Simulation summary

DFT (r2SCAN) gives La4RhAg2In (R-3m) (+1% biaxial strain in the (0001) plane) an average volume per atom of 27.4 Å^3/atom.

hybrid DFT (HSE06) predicts that HfZr2Pt4Bi4 (I-42m) (remark: doubtful: two programs disagree under PBEsol) has a theoretical direct band gap of 1.109 eV.

SevenNet-0 (machine-learned potential) predicts that YGaSn (P6/mmm) (remark: doubtful: it relaxed to a cell whose proportions differ from the given one's by over 8%) has a second-order elastic constant C11 of 81.36 GPa, a second-order elastic constant C12 of 81.28 GPa, a second-order elastic constant C13 of 31.42 GPa, a second-order elastic constant C33 of 52.66 GPa and a second-order elastic constant C44 of 15.12 GPa.

DFT (PBEsol) predicts that Cu2ZnSnS3Se (Cc) (+3% biaxial strain in the (001) plane) has an electronic DOS in a window of about ±0.4 eV centered on the Fermi energy of 0.323 states/eV per atom, a strain energy per atom of 11.61 meV atom⁻¹ and an average in-plane normal stress (+ tensile, − compressive) of 3.144 GPa.

DFT (PBEsol) predicts that Sc6UO12 (R-3) (remark: without LO-TO splitting) has a maximum zone-center phonon frequency (no LO-TO splitting) of 749 cm^-1.

HISS predicts that Ge2H2Cl4 (P21/c) has a theoretical direct band gap of 6.123 eV.

DFT (PBEsol) predicts that Sr2ZrSnO6 (Pmm2) has a ρ of 5.795 g cm⁻³, an average distance from each atom to its closest neighbor of 2.186 Å, a lattice constant a of 4.107 Å, a unit cell dimension b of 8.155 Å, a unit-cell edge length c of 4.117 Å and a mean first-shell distance ⟨R⟩ for the Sr site of 2.793 Å.

MACE-MPA-0 (machine-learned potential) gives Sc2IrAgAl4 (Amm2) an average volume per atom of 17.6 Å^3/atom.